| Compound | Space group | System | Theory | Remark | Result | experiment |
|---|---|---|---|---|---|---|
| Ga5InSb6 | R3 | V_Sb (q = 0) defect (site 2 of 4), 24-atom cell | optB88-vdW | - | theoretical E_LUMO − E_HOMO 0.000 eV | - |
| Zn6S5Te | C2 | (1 0 0) surface plane, 17.4 Å film | HSE | - | theoretical min. direct gap 2.847 eV | - |
| SnZr2 | I4/mmm | (0 0 1) surface plane, 14.3 Å film | GGA-PBEsol | - | theoretical bandgap energy 0.00 eV | - |
| Ga2Ca3Ge2 | Immm | (0 1 0) surface plane, 8.9 Å film | r²SCAN | - | density of states within about 0.2 eV of the Fermi energy 0.457 states/eV per atom | - |
| hexagonal delafossite CuScO2 | - | Mo_Sc defect, 1 in 8 | optB88-vdW | - | total spin moment per cell 3 μ_B; maximum local spin moment 2.296 μ_B | - |
| Ga2Se5 | I4/m | - | HLE17 | doubtful | mh* (harmonic average over directions) 0.934 m₀ | - |
| ordered CaPb2Te0.5Se1.5S | Pmm2 | - | N12-SX | - | strong-absorption edge at α = 10 × 10⁴ cm⁻¹ 2.132 eV; reflectance (589 nm) 36.55 %; index of refraction at 589 nm 4.005; absorption index k at 589 nm 0.443; index of refraction at 193 nm 1.321; absorption index k at 193 nm 2.119 | - |
| CdCs2AsH | P2_1/m | (1 0 0) surface plane, 14.5 Å film | HSE | - | theoretical bandgap energy 1.64 eV | - |
| LaIrAl3 | I4mm | (100) surface, 6.4 Å film | HSE | - | electron work function 3.76 eV | - |
| delafossite silver indium oxide | R-3m | - | HSE | - | theoretical widest band gap in the vicinity of the Fermi level 1.649 eV; theoretical E_LUMO − E_HOMO 1.649 eV | band gap = 1.9 eV (α, delafossite) |
| ZrSe2Br2 | P-1 | sheet, 2 layers | r²SCAN | - | theoretical min. direct gap 1.673 eV | - |
| SnRh2Cr | I4/mmm | Rh_Sn (q = 0) defect, 32-atom cell | GGA-PBEsol | - | DOS spin polarization near EF -5.45 %; total spin moment per cell 2.464 μ_B; maximum local spin moment 2.743 μ_B | - |